Computed values

N_O in a-InGaZnO₄ (cooling rate 270 K/ps), fourfold-coordinated O site, originally 1.83 Å from Ga, 2.02 Å from Zn, 2.14 and 2.21 Å from two In | HISS (remark: a learned potential made the glass; not checked against measurements, and a related check on crystals missed; a single hole may be bound too weakly; one site in one model) | effective U of the defect 0.11 eV
interstitial H near the interface of SiO2 on the polar faces of 4H-SiC, 7.0 Å into the 4H-SiC from interface 2, the C face, (000-1), of 4H-SiC against SiO2, bonded to 1 C + 1 Si at charge +1, bonded to 4 Si at charge -1 | TASK (remark: one site in one model; the same calculation in HSE06 missed its lab check) | Hubbard U of the defect level, U_eff, with q = 0 as the middle charge state -1.58 eV